DFT (r2SCAN) gives LiTi4N4 [I4/mmm] (spin-orbit: if heavy) a r2SCAN square-wire resistivity ρ (w = 8 nm, T = 300 K, any SOC correction included) of 30.2 uOhm cm.
r2SCAN+rVV10 predicts that TlCu3In6GeSe13 [R3] has an atomic volume of 26.5 Å³ per atom.
r2SCAN+U gives Cu5Pt4O9 [I-42m] a bulk modulus B of 178 GPa.
DFT (r2SCAN) predicts that C14 Laves phase KAu2 [P63/mmc] has an electron-phonon resistivity at 300 K of 20.6 uOhm cm.
r2SCAN+rVV10 predicts that rhombohedral Cl3InNb [R-3] has a rigidity modulus of 9 GPa and a Young's modulus E of 23 GPa.
Boltzmann equation in PET-MAD, on a structure that the potential relaxed and DFT didn't predicts that orthorhombic sodium cuprate(III) [Amm2] (temperature: 300) has a coherence (tunnelling) conductivity normalised to total κ_L at room temperature (BTE, MLIP force constants) of 2.04 %, a relative contribution of four-phonon processes to the scattering of heat-carrying modes at room temperature, from the Boltzmann transport equation with a machine-learned potential of 12.5 %, a MLIP-BTE mean free path Λ_50 at 50% thermal conductivity accumulation at room temperature of 13.4 nm, a κ_L along a at room temperature (MLIP, BTE) of 5.99 W/(m·K), a lattice thermal conductivity along the b axis at room temperature from the Boltzmann transport equation with a machine-learning potential of 29.54 W/(m·K) and a lattice thermal conductivity κ_L in the c direction at room temperature from the phonon BTE with a machine learning interatomic potential of 3.87 W/(m·K).
DFT (r2SCAN) predicts that MnZnP7 [P1] (remark: without LO-TO splitting) has a highest Γ-point phonon frequency of 471 cm^-1.
an optimally tuned hybrid with spin-orbit coupling predicts that orthorhombic As2PtRb2 [Cmcm] has a computed energy band gap of 1.22 eV.
DFT (r2SCAN) gives rhombohedral InNbO3 [R3m] an atomic volume of 13.7 Å³ per atom.
AMSET without the carriers' screening of phonons (r2SCAN's bands fitted to HSE06's, with spin-orbit coupling) predicts that tetragonal Cu3Ga3Ge4Hg2Te16 [P-4] (temperature: 600, bands: hse06, carriers: electrons, doping: 19) has a Seebeck coefficient calculated with AMSET at 600 K and an electron concentration of 10¹⁹ cm⁻³ of -409 μV/K, a peak n-type thermoelectric power factor S²σ at 600 K from AMSET of 15.5 μW/(cm K²), a peak n-type thermoelectric power factor S²σ at 600 K along the most favorable axis, from AMSET of 20.6 μW/(cm K²), an n-type power factor anisotropy at 600 K (AMSET, best-axis peak over worst-axis value at the same doping) of 3.7 and a maximum n-type thermoelectric figure of merit at 600 K for an assumed κ_L of 0.69.
r2SCAN, static, by perturbation theory predicts that monoclinic BN2OP [Cc] has a largest static nonlinear optical coefficient d for parallel polarisations of 6.92 pm/V and a static Kurtz–Perry effective NLO coefficient d_KP of 3.52 pm/V.
AMSET without the carriers' screening of phonons (r2SCAN's bands fitted to HSE06's, with spin-orbit coupling) predicts that NiAs-type MgTe [P63/mmc] has a fraction of hole scattering due to polar phonons in the pure crystal at 600 K of 96 %, an AMSET p-type PF_best/PF_worst at 600 K and the optimal doping for the best axis of 1.5, a maximum p-type power factor along the best axis at 600 K from AMSET of 11.3 μW/(cm K²), an AMSET-predicted p-type electrical conductivity at a carrier density of 10¹⁹ cm⁻³ and T = 600 K of 16 S/cm and a hole drift mobility μ computed using AMSET at a carrier density of 10¹⁹ cm⁻³ and 600 K of 10 cm²/Vs.